decomposition of adsorbed HCOOH to adsorbed HCO and adsorbed OH on Ru(10-15) with 8.9 preadsorbed O atoms per nm², 1.35 nm² cell | harmonic transition-state theory on r2SCAN+rVV10//rev-vdW-DF2 (remark: the same calculation in rev-vdW-DF2 missed its lab check on clean surfaces' barriers; the barrier may be too high, as the path starts above the reactants' lowest state; the layer rearranges into a higher form than its reference, and a lower one may exist; the search may have missed a lower arrangement of the layer) | log10 of the forward rate constant in s⁻¹ (200 °C) -1.0 | log10 of the forward rate constant in s⁻¹ (300 °C) 1.4 | log10 of the forward rate constant in s⁻¹ (400 °C) 3.1
surface reaction CHCHC_ads → C2H2_ads + C_ads over Rh(100) | harmonic transition-state theory on RPBE//rev-vdW-DF2 | log10 of the forward rate constant in s⁻¹ (200 °C) 9.3 | log10 of the forward rate constant in s⁻¹ (300 °C) 10.0 | log10 of the forward rate constant in s⁻¹ (400 °C) 10.4 | log10 of the backward rate constant in s⁻¹ (300 °C, per site at unit coverages) 0.1
the reaction HfI3* → HfI2* + I* on Hf/N-terminated HfN(100) | harmonic transition-state theory on RPBE//rev-vdW-DF2 | log10 of the forward rate constant in s⁻¹ (200 °C) 10.0 | log10 of the forward rate constant in s⁻¹ (300 °C) 10.4 | log10 of the forward rate constant in s⁻¹ (400 °C) 10.7 | log10 of the backward rate constant in s⁻¹ (300 °C, per site at unit coverages) 7.8
reaction Al(CH3)2Cl* → Al(CH3)Cl* + CH3* on Al/Sc-terminated Al3Sc(111) precovered with 2.5 (MeCp) per nm², 2.03 nm² cell | harmonic transition-state theory on optB88-vdW//rev-vdW-DF2 (remark: the same calculation in rev-vdW-DF2 missed its lab check on clean surfaces' barriers; the surface itself rearranges; the layer rearranges into a higher form than its reference, and a lower one may exist; may include a further rebuilding of the surface; may be too fast, as any rise to the separated fragments isn't counted) | log10 of the forward rate constant in s⁻¹ (200 °C) 6.0 | log10 of the forward rate constant in s⁻¹ (300 °C) 7.1 | log10 of the forward rate constant in s⁻¹ (400 °C) 7.9
reaction Ti(CH3)2Cp2* → Ti(cyclo[CCHCHCHCH])(CH3)2(Cp)* + H* on Si-terminated C54-TiSi2(111) precovered with 3.9 N(CH3)2 per nm², 1.82 nm² cell | harmonic transition-state theory on RPBE//rev-vdW-DF2 (remark: the surface itself rearranges; the layer rearranges into a higher form than its reference, and a lower one may exist; the search may have missed a lower arrangement of the layer; the barrier may be far too high, as the top wasn't joined to the reactant; no saddle, as the path falls straight to the products; may be too fast, as any rise to the separated fragments isn't counted; the reactant is unbound in this method, so this means little) | log10 of the forward rate constant in s⁻¹ (200 °C) -26.9 | log10 of the forward rate constant in s⁻¹ (300 °C) -20.1 | log10 of the forward rate constant in s⁻¹ (400 °C) -15.3
AlH(CH3)2* → AlH(CH3)* + CH3* on the (110) face of IrAl, Al/Ir-terminated, with 9.8 F nm⁻² preadsorbed, 1.02 nm² cell | harmonic transition-state theory on optB88-vdW//rev-vdW-DF2 (remark: the same calculation in rev-vdW-DF2 missed its lab check on clean surfaces' barriers; the surface itself rearranges; the layer rearranges into a higher form than its reference, and a lower one may exist; an adsorbed state may be short-lived; it may split as it lands; the layer has a lower arrangement that the search missed; the saddle has no imaginary mode on a rigid slab; the search may have missed a lower arrangement of the layer; may include a further rebuilding of the surface) | log10 of the forward rate constant in s⁻¹ (200 °C) 10.4 | log10 of the forward rate constant in s⁻¹ (300 °C) 10.8 | log10 of the forward rate constant in s⁻¹ (400 °C) 11.0
reaction Ti(CH3CH(CH3)O)4* → TiO(CH3CH(CH3)O)3* + CH3CHCH3* on N/Ti-terminated TiN(100) | harmonic transition-state theory on RPBE//rev-vdW-DF2 | log10 of the forward rate constant in s⁻¹ (200 °C) 2.9 | log10 of the forward rate constant in s⁻¹ (300 °C) 4.8 | log10 of the forward rate constant in s⁻¹ (400 °C) 6.2 | log10 of the backward rate constant in s⁻¹ (300 °C, per site at unit coverages) -2.6 | log10 of the reaction probability per collision from the gas (300 °C) -15.8
the reaction H2* → 2 H* on Mo(321) precovered with 9.0 CO per nm², 1.11 nm² cell | harmonic transition-state theory on RPBE//rev-vdW-DF2 (remark: the layer has a lower arrangement that the search missed; the search may have missed a lower arrangement of the layer) | log10 of the forward rate constant in s⁻¹ (200 °C) 8.1 | log10 of the forward rate constant in s⁻¹ (300 °C) 8.9 | log10 of the forward rate constant in s⁻¹ (400 °C) 9.5 | log10 of the reaction probability per collision from the gas (300 °C, if the layer doesn't block it) -6.7